Simulation summary

When electrons as charge carriers in Ag2Se in P212121, orthorhombic is calculated with r2SCAN with spin–orbit coupling (remark: The undoped crystal's own electrons and holes change the coefficient by 10 μV/K or more up to 10¹⁹ per cm³ at 300 K, up to 10¹⁹ at 600 K and up to 10²⁰ at 900 K, and the second set's often at heavier doping and lower temperature too. Those values hang on the overlap, and on giving electrons and holes the same relaxation time. r2SCAN can close a real gap. HSE06 gives these bands no gap), the absolute Seebeck coefficient S(T = 300 K) at doping level N = 1e+18 cm⁻³ is -30 μV K⁻¹, the absolute Seebeck coefficient S(T = 300 K) at doping level N = 1e+19 cm⁻³ is -45 μV K⁻¹ and the absolute Seebeck coefficient S(T = 300 K) at doping level N = 1e+20 cm⁻³ is -26 μV K⁻¹.
When valence-band holes in Sr2Bi2O5 in P21/m, monoclinic is calculated with r2SCAN with spin–orbit coupling, the absolute Seebeck coefficient S(T = 300 K) at doping level N = 1e+18 cm⁻³ is 640 μV K⁻¹, the absolute Seebeck coefficient S(T = 300 K) at doping level N = 1e+19 cm⁻³ is 442 μV K⁻¹, the absolute Seebeck coefficient S(T = 300 K) at doping level N = 1e+20 cm⁻³ is 245 μV K⁻¹ and the absolute Seebeck coefficient S(T = 300 K) at doping level N = 1e+21 cm⁻³ is 85 μV K⁻¹.
When electrons as charge carriers in RbY2CuS4 in Cmcm, orthorhombic is calculated with HSE06 with spin–orbit coupling, the absolute Seebeck coefficient S(T = 300 K) at doping level N = 1e+18 cm⁻³ is -465 μV K⁻¹, the absolute Seebeck coefficient S(T = 300 K) at doping level N = 1e+19 cm⁻³ is -271 μV K⁻¹, the absolute Seebeck coefficient S(T = 300 K) at doping level N = 1e+20 cm⁻³ is -106 μV K⁻¹ and the absolute Seebeck coefficient S(T = 300 K) at doping level N = 1e+21 cm⁻³ is -23 μV K⁻¹.
We ran HSE06 with spin–orbit coupling on holes in Zr3TiO8 in I-42m and found that its absolute Seebeck coefficient S(T = 300 K) at doping level N = 1e+18 cm⁻³ is 677 μV K⁻¹, its absolute Seebeck coefficient S(T = 300 K) at doping level N = 1e+19 cm⁻³ is 480 μV K⁻¹, its absolute Seebeck coefficient S(T = 300 K) at doping level N = 1e+20 cm⁻³ is 292 μV K⁻¹ and its absolute Seebeck coefficient S(T = 300 K) at doping level N = 1e+21 cm⁻³ is 148 μV K⁻¹.
We ran r2SCAN with spin–orbit coupling on holes in K2AlF5 in P4/mmm (remark: The holes are so heavy that they may hop rather than move in bands, which the calculation assumes) and found that its absolute Seebeck coefficient S(T = 300 K) at doping level N = 1e+18 cm⁻³ is 764 μV K⁻¹, its absolute Seebeck coefficient S(T = 300 K) at doping level N = 1e+19 cm⁻³ is 566 μV K⁻¹, its absolute Seebeck coefficient S(T = 300 K) at doping level N = 1e+20 cm⁻³ is 369 μV K⁻¹ and its absolute Seebeck coefficient S(T = 300 K) at doping level N = 1e+21 cm⁻³ is 178 μV K⁻¹.
When valence-band holes in MgCdZn2Te4 in I-42m, tetragonal is calculated with HSE06 with spin–orbit coupling, the absolute Seebeck coefficient S(T = 300 K) at doping level N = 1e+18 cm⁻³ is 464 μV K⁻¹, the absolute Seebeck coefficient S(T = 300 K) at doping level N = 1e+19 cm⁻³ is 277 μV K⁻¹, the absolute Seebeck coefficient S(T = 300 K) at doping level N = 1e+20 cm⁻³ is 118 μV K⁻¹ and the absolute Seebeck coefficient S(T = 300 K) at doping level N = 1e+21 cm⁻³ is 34 μV K⁻¹.
We ran r2SCAN with spin–orbit coupling on valence-band holes in SmAgPb in P63mc, hexagonal (remark: The undoped crystal's own electrons and holes change the coefficient by 10 μV/K or more up to 10²⁰ per cm³ at 300 K, up to 10²⁰ at 600 K and up to 10²¹ at 900 K, and the second set's often at heavier doping and lower temperature too. Those values, of which some even have their sign reversed, hang on the overlap, and on giving electrons and holes the same relaxation time. r2SCAN can close a real gap. In the DFT code and without spin-orbit coupling, HSE06 gives these bands no gap) and found that its absolute Seebeck coefficient S(T = 300 K) at doping level N = 1e+18 cm⁻³ is -19 μV K⁻¹, its absolute Seebeck coefficient S(T = 300 K) at doping level N = 1e+19 cm⁻³ is -19 μV K⁻¹, its absolute Seebeck coefficient S(T = 300 K) at doping level N = 1e+20 cm⁻³ is -18 μV K⁻¹ and its absolute Seebeck coefficient S(T = 300 K) at doping level N = 1e+21 cm⁻³ is 11 μV K⁻¹.
When valence-band holes in In2(CN2)3 in R-3c, rhombohedral is calculated with r2SCAN with spin–orbit coupling, the absolute Seebeck coefficient S(T = 300 K) at doping level N = 1e+18 cm⁻³ is 721 μV K⁻¹, the absolute Seebeck coefficient S(T = 300 K) at doping level N = 1e+19 cm⁻³ is 522 μV K⁻¹, the absolute Seebeck coefficient S(T = 300 K) at doping level N = 1e+20 cm⁻³ is 324 μV K⁻¹ and the absolute Seebeck coefficient S(T = 300 K) at doping level N = 1e+21 cm⁻³ is 134 μV K⁻¹.
We ran r2SCAN with spin–orbit coupling on electrons in ZnGaSnSb3 in Imm2 (remark: The undoped crystal's own electrons and holes change the coefficient by 10 μV/K or more up to 10¹⁹ per cm³ at 300 K, up to 10¹⁹ at 600 K and up to 10²⁰ at 900 K, and the second set's often at heavier doping and lower temperature too. Those values hang on the gap, and on giving electrons and holes the same relaxation time. r2SCAN can close a real gap) and found that its absolute Seebeck coefficient S(T = 300 K) at doping level N = 1e+18 cm⁻³ is -114 μV K⁻¹, its absolute Seebeck coefficient S(T = 300 K) at doping level N = 1e+19 cm⁻³ is -191 μV K⁻¹ and its absolute Seebeck coefficient S(T = 300 K) at doping level N = 1e+20 cm⁻³ is -88 μV K⁻¹.
We ran HSE06 with spin–orbit coupling on electrons as charge carriers in Zr3O3N2 in Cm, monoclinic and found that its absolute Seebeck coefficient S(T = 300 K) at doping level N = 1e+18 cm⁻³ is -570 μV K⁻¹, its absolute Seebeck coefficient S(T = 300 K) at doping level N = 1e+19 cm⁻³ is -373 μV K⁻¹, its absolute Seebeck coefficient S(T = 300 K) at doping level N = 1e+20 cm⁻³ is -180 μV K⁻¹ and its absolute Seebeck coefficient S(T = 300 K) at doping level N = 1e+21 cm⁻³ is -62 μV K⁻¹.
We ran HSE06 with spin–orbit coupling on electrons as charge carriers in BaAg2GeSe3S in P1, triclinic and found that its absolute Seebeck coefficient S(T = 300 K) at doping level N = 1e+18 cm⁻³ is -418 μV K⁻¹, its absolute Seebeck coefficient S(T = 300 K) at doping level N = 1e+19 cm⁻³ is -225 μV K⁻¹, its absolute Seebeck coefficient S(T = 300 K) at doping level N = 1e+20 cm⁻³ is -76 μV K⁻¹ and its absolute Seebeck coefficient S(T = 300 K) at doping level N = 1e+21 cm⁻³ is -33 μV K⁻¹.
When valence-band holes in YMgIn in P-62m, hexagonal is calculated with r2SCAN with spin–orbit coupling (remark: The undoped crystal's own electrons and holes change the coefficient by 10 μV/K or more up to 10²⁰ per cm³ at 300 K, up to 10²¹ at 600 K and up to 10²¹ at 900 K, and the second set's often at heavier doping and lower temperature too. Those values, of which some even have their sign reversed, hang on the overlap, and on giving electrons and holes the same relaxation time. r2SCAN can close a real gap. HSE06 gives these bands no gap), the absolute Seebeck coefficient S(T = 300 K) at doping level N = 1e+18 cm⁻³ is -14 μV K⁻¹, the absolute Seebeck coefficient S(T = 300 K) at doping level N = 1e+19 cm⁻³ is -14 μV K⁻¹, the absolute Seebeck coefficient S(T = 300 K) at doping level N = 1e+20 cm⁻³ is -13 μV K⁻¹ and the absolute Seebeck coefficient S(T = 300 K) at doping level N = 1e+21 cm⁻³ is 27 μV K⁻¹.
We ran r2SCAN with spin–orbit coupling on electrons as charge carriers in BiTaF8 in P21/m, monoclinic and found that its absolute Seebeck coefficient S(T = 300 K) at doping level N = 1e+18 cm⁻³ is -665 μV K⁻¹, its absolute Seebeck coefficient S(T = 300 K) at doping level N = 1e+19 cm⁻³ is -467 μV K⁻¹, its absolute Seebeck coefficient S(T = 300 K) at doping level N = 1e+20 cm⁻³ is -272 μV K⁻¹ and its absolute Seebeck coefficient S(T = 300 K) at doping level N = 1e+21 cm⁻³ is -96 μV K⁻¹.
We ran r2SCAN with spin–orbit coupling on electrons as charge carriers in MgCd3O4 in P-43m, cubic (remark: The undoped crystal's own electrons and holes change the coefficient by 10 μV/K or more up to 10¹⁸ per cm³ at 900 K, and the second set's often at heavier doping and lower temperature too. Those values hang on the gap, and on giving electrons and holes the same relaxation time. r2SCAN usually makes a gap too narrow. HSE06 gives these bands a gap of 1.83 eV) and found that its absolute Seebeck coefficient S(T = 300 K) at doping level N = 1e+18 cm⁻³ is -278 μV K⁻¹, its absolute Seebeck coefficient S(T = 300 K) at doping level N = 1e+19 cm⁻³ is -111 μV K⁻¹ and its absolute Seebeck coefficient S(T = 300 K) at doping level N = 1e+20 cm⁻³ is -32 μV K⁻¹.
When valence-band holes in SrSeO3 in Pnma, orthorhombic is calculated with HSE06 with spin–orbit coupling, the absolute Seebeck coefficient S(T = 300 K) at doping level N = 1e+18 cm⁻³ is 721 μV K⁻¹, the absolute Seebeck coefficient S(T = 300 K) at doping level N = 1e+19 cm⁻³ is 522 μV K⁻¹, the absolute Seebeck coefficient S(T = 300 K) at doping level N = 1e+20 cm⁻³ is 324 μV K⁻¹ and the absolute Seebeck coefficient S(T = 300 K) at doping level N = 1e+21 cm⁻³ is 132 μV K⁻¹.
We ran r2SCAN with spin–orbit coupling on valence-band holes in Cd3BeTe4 in P-43m, cubic and found that its absolute Seebeck coefficient S(T = 300 K) at doping level N = 1e+18 cm⁻³ is 515 μV K⁻¹, its absolute Seebeck coefficient S(T = 300 K) at doping level N = 1e+19 cm⁻³ is 319 μV K⁻¹, its absolute Seebeck coefficient S(T = 300 K) at doping level N = 1e+20 cm⁻³ is 138 μV K⁻¹ and its absolute Seebeck coefficient S(T = 300 K) at doping level N = 1e+21 cm⁻³ is 38 μV K⁻¹.
We ran HSE06 with spin–orbit coupling on electrons as charge carriers in Ba3SiO5 in P-43m, cubic and found that its absolute Seebeck coefficient S(T = 300 K) at doping level N = 1e+18 cm⁻³ is -383 μV K⁻¹, its absolute Seebeck coefficient S(T = 300 K) at doping level N = 1e+19 cm⁻³ is -194 μV K⁻¹ and its absolute Seebeck coefficient S(T = 300 K) at doping level N = 1e+20 cm⁻³ is -58 μV K⁻¹.
We ran HSE06 with spin–orbit coupling on valence-band holes in massicot (PbO) and found that its absolute Seebeck coefficient S(T = 300 K) at doping level N = 1e+18 cm⁻³ is 736 μV K⁻¹, its absolute Seebeck coefficient S(T = 300 K) at doping level N = 1e+19 cm⁻³ is 538 μV K⁻¹, its absolute Seebeck coefficient S(T = 300 K) at doping level N = 1e+20 cm⁻³ is 339 μV K⁻¹ and its absolute Seebeck coefficient S(T = 300 K) at doping level N = 1e+21 cm⁻³ is 146 μV K⁻¹.
We ran HSE06 with spin–orbit coupling on electrons as charge carriers in La3Ga5SiO14 in P3, trigonal and found that its absolute Seebeck coefficient S(T = 300 K) at doping level N = 1e+18 cm⁻³ is -380 μV K⁻¹, its absolute Seebeck coefficient S(T = 300 K) at doping level N = 1e+19 cm⁻³ is -192 μV K⁻¹ and its absolute Seebeck coefficient S(T = 300 K) at doping level N = 1e+20 cm⁻³ is -56 μV K⁻¹.
When electrons as charge carriers in CuGaTe2 in P3m1, trigonal is calculated with r2SCAN with spin–orbit coupling (remark: The undoped crystal's own electrons and holes change the coefficient by 10 μV/K or more up to 10²⁰ per cm³ at 300 K, up to 10²¹ at 600 K and up to 10²¹ at 900 K, and the second set's often at heavier doping and lower temperature too. Those values hang on the overlap, and on giving electrons and holes the same relaxation time. r2SCAN can close a real gap), the absolute Seebeck coefficient S(T = 300 K) at doping level N = 1e+18 cm⁻³ is -43 μV K⁻¹, the absolute Seebeck coefficient S(T = 300 K) at doping level N = 1e+19 cm⁻³ is -45 μV K⁻¹, the absolute Seebeck coefficient S(T = 300 K) at doping level N = 1e+20 cm⁻³ is -55 μV K⁻¹ and the absolute Seebeck coefficient S(T = 300 K) at doping level N = 1e+21 cm⁻³ is -54 μV K⁻¹.
When valence-band holes in Er(OH)2Cl in P21/m, monoclinic is calculated with r2SCAN with spin–orbit coupling, the absolute Seebeck coefficient S(T = 300 K) at doping level N = 1e+18 cm⁻³ is 576 μV K⁻¹, the absolute Seebeck coefficient S(T = 300 K) at doping level N = 1e+19 cm⁻³ is 379 μV K⁻¹, the absolute Seebeck coefficient S(T = 300 K) at doping level N = 1e+20 cm⁻³ is 195 μV K⁻¹ and the absolute Seebeck coefficient S(T = 300 K) at doping level N = 1e+21 cm⁻³ is 68 μV K⁻¹.
When valence-band holes in InAlSe2 in I4/mcm, tetragonal is calculated with r2SCAN with spin–orbit coupling (remark: The undoped crystal's own electrons and holes change the coefficient by 10 μV/K or more up to 10²¹ per cm³ at 300 K, up to 10²¹ at 600 K and up to 10²¹ at 900 K, and the second set's often at heavier doping and lower temperature too. Those values, of which some even have their sign reversed, hang on the overlap, and on giving electrons and holes the same relaxation time. r2SCAN can close a real gap. HSE06 gives these bands no gap), the absolute Seebeck coefficient S(T = 300 K) at doping level N = 1e+18 cm⁻³ is -1 μV K⁻¹, the absolute Seebeck coefficient S(T = 300 K) at doping level N = 1e+19 cm⁻³ is 0 μV K⁻¹, the absolute Seebeck coefficient S(T = 300 K) at doping level N = 1e+20 cm⁻³ is 3 μV K⁻¹ and the absolute Seebeck coefficient S(T = 300 K) at doping level N = 1e+21 cm⁻³ is 32 μV K⁻¹.
When electrons as charge carriers in Sb16Se21S3 in P-1, triclinic is calculated with r2SCAN with spin–orbit coupling (remark: The undoped crystal's own electrons and holes change the coefficient by 10 μV/K or more up to 10¹⁸ per cm³ at 900 K, and the second set's often at heavier doping and lower temperature too. Those values hang on the gap, and on giving electrons and holes the same relaxation time. r2SCAN usually makes a gap too narrow), the absolute Seebeck coefficient S(T = 300 K) at doping level N = 1e+18 cm⁻³ is -505 μV K⁻¹, the absolute Seebeck coefficient S(T = 300 K) at doping level N = 1e+19 cm⁻³ is -310 μV K⁻¹, the absolute Seebeck coefficient S(T = 300 K) at doping level N = 1e+20 cm⁻³ is -132 μV K⁻¹ and the absolute Seebeck coefficient S(T = 300 K) at doping level N = 1e+21 cm⁻³ is -18 μV K⁻¹.
When valence-band holes in RbK2PdF5 in P4/mbm, tetragonal is calculated with r2SCAN with spin–orbit coupling (remark: The holes are so heavy that they may hop rather than move in bands, which the calculation assumes), the absolute Seebeck coefficient S(T = 300 K) at doping level N = 1e+18 cm⁻³ is 815 μV K⁻¹, the absolute Seebeck coefficient S(T = 300 K) at doping level N = 1e+19 cm⁻³ is 616 μV K⁻¹, the absolute Seebeck coefficient S(T = 300 K) at doping level N = 1e+20 cm⁻³ is 418 μV K⁻¹ and the absolute Seebeck coefficient S(T = 300 K) at doping level N = 1e+21 cm⁻³ is 214 μV K⁻¹.
When valence-band holes in YBiS3 in P21/m, monoclinic is calculated with HSE06 with spin–orbit coupling, the absolute Seebeck coefficient S(T = 300 K) at doping level N = 1e+18 cm⁻³ is 473 μV K⁻¹, the absolute Seebeck coefficient S(T = 300 K) at doping level N = 1e+19 cm⁻³ is 277 μV K⁻¹, the absolute Seebeck coefficient S(T = 300 K) at doping level N = 1e+20 cm⁻³ is 103 μV K⁻¹ and the absolute Seebeck coefficient S(T = 300 K) at doping level N = 1e+21 cm⁻³ is 29 μV K⁻¹.
We ran HSE06 with spin–orbit coupling on valence-band holes in Sr2PdTiO6 in I4/m, tetragonal and found that its absolute Seebeck coefficient S(T = 300 K) at doping level N = 1e+18 cm⁻³ is 753 μV K⁻¹, its absolute Seebeck coefficient S(T = 300 K) at doping level N = 1e+19 cm⁻³ is 555 μV K⁻¹, its absolute Seebeck coefficient S(T = 300 K) at doping level N = 1e+20 cm⁻³ is 360 μV K⁻¹ and its absolute Seebeck coefficient S(T = 300 K) at doping level N = 1e+21 cm⁻³ is 181 μV K⁻¹.
When valence-band holes in HgCd2Te3 in Cc, monoclinic is calculated with HSE06 with spin–orbit coupling, the absolute Seebeck coefficient S(T = 300 K) at doping level N = 1e+18 cm⁻³ is 448 μV K⁻¹, the absolute Seebeck coefficient S(T = 300 K) at doping level N = 1e+19 cm⁻³ is 255 μV K⁻¹, the absolute Seebeck coefficient S(T = 300 K) at doping level N = 1e+20 cm⁻³ is 96 μV K⁻¹ and the absolute Seebeck coefficient S(T = 300 K) at doping level N = 1e+21 cm⁻³ is 29 μV K⁻¹.
When valence-band holes in Na2Cu4S3 in C2/m, monoclinic is calculated with HSE06 with spin–orbit coupling, the absolute Seebeck coefficient S(T = 300 K) at doping level N = 1e+18 cm⁻³ is 487 μV K⁻¹, the absolute Seebeck coefficient S(T = 300 K) at doping level N = 1e+19 cm⁻³ is 293 μV K⁻¹, the absolute Seebeck coefficient S(T = 300 K) at doping level N = 1e+20 cm⁻³ is 126 μV K⁻¹ and the absolute Seebeck coefficient S(T = 300 K) at doping level N = 1e+21 cm⁻³ is 23 μV K⁻¹.
We ran r2SCAN with spin–orbit coupling on electrons as charge carriers in InAlS3 in Cmc21, orthorhombic and found that its absolute Seebeck coefficient S(T = 300 K) at doping level N = 1e+18 cm⁻³ is -374 μV K⁻¹, its absolute Seebeck coefficient S(T = 300 K) at doping level N = 1e+19 cm⁻³ is -191 μV K⁻¹, its absolute Seebeck coefficient S(T = 300 K) at doping level N = 1e+20 cm⁻³ is -94 μV K⁻¹ and its absolute Seebeck coefficient S(T = 300 K) at doping level N = 1e+21 cm⁻³ is -60 μV K⁻¹.
When electrons as charge carriers in SrTiO3 in R-3c, rhombohedral is calculated with HSE06 with spin–orbit coupling, the absolute Seebeck coefficient S(T = 300 K) at doping level N = 1e+18 cm⁻³ is -596 μV K⁻¹, the absolute Seebeck coefficient S(T = 300 K) at doping level N = 1e+19 cm⁻³ is -399 μV K⁻¹, the absolute Seebeck coefficient S(T = 300 K) at doping level N = 1e+20 cm⁻³ is -212 μV K⁻¹ and the absolute Seebeck coefficient S(T = 300 K) at doping level N = 1e+21 cm⁻³ is -76 μV K⁻¹.
When electrons as charge carriers in Cu2HgIn2S5 in Cm, monoclinic is calculated with HSE06 with spin–orbit coupling, the absolute Seebeck coefficient S(T = 300 K) at doping level N = 1e+18 cm⁻³ is -230 μV K⁻¹, the absolute Seebeck coefficient S(T = 300 K) at doping level N = 1e+19 cm⁻³ is -83 μV K⁻¹ and the absolute Seebeck coefficient S(T = 300 K) at doping level N = 1e+20 cm⁻³ is -24 μV K⁻¹.
We ran HSE06 with spin–orbit coupling on electrons as charge carriers in InB5O8(OH)2 in C2, monoclinic and found that its absolute Seebeck coefficient S(T = 300 K) at doping level N = 1e+18 cm⁻³ is -516 μV K⁻¹, its absolute Seebeck coefficient S(T = 300 K) at doping level N = 1e+19 cm⁻³ is -320 μV K⁻¹, its absolute Seebeck coefficient S(T = 300 K) at doping level N = 1e+20 cm⁻³ is -142 μV K⁻¹ and its absolute Seebeck coefficient S(T = 300 K) at doping level N = 1e+21 cm⁻³ is -33 μV K⁻¹.